| crystal | theory | remark | result |
|---|---|---|---|
| PtIn$_2$/ZnTe (110) | r²SCAN with HSE06 band edges | this method failed its lab check | Schottky barrier height for electrons 1.03 eV; Schottky barrier height for holes 0.93 eV |
| FePd (001)/hexagonal GaN (11$\bar{2}$0) | r²SCAN+rVV10 | this method failed a lab check: work of separation | work of separation 2.31 J m⁻² |
| 1L MoTe$_2$/a-Si$_2$Ta$_2$O$_9$ interface | DFT-r2SCAN | a learned potential made the glass; this method failed its lab check | gate insulator density ρ$_{ins}$ 4.570 g/cm^3; gate dielectric optical permittivity ε$_{opt}$ 2.940 |
| ZrRh$_3$ (110) deposited on MgGeP$_2$ (110) | r²SCAN+rVV10 with HSE06 band edges | this method failed a lab check: a barrier's change between two metals on one substrate | Schottky barrier height for electrons 1.15 eV; Schottky barrier height for holes 0.94 eV |